DFT results

Formula, Case, Functional, Remark, Ground-state Bader charge of C [e], "C Bader charge (core-hole state, incl. hole charge) [e]", Bader electrons gained by the adsorbate upon core-hole creation (overestimates the charge transfer), Highest minus lowest initial-state C 1s core-level shift (CLS) among like atoms [eV]
"amorphous SiO2 after drying, with 1.4 free OH/nm² and exposed, strained Si centers", "C atom (bonded to H, C and N; one of 2 alike) of intact adsorbed imidazole, coverage = 0.69/nm2", r2SCAN on r2SCAN+rVV10 geometries, "one small patch, and a learned potential made the glass; the surface is metastable, as it has a lower form", 0.48, -0.76, 0.10, 0.29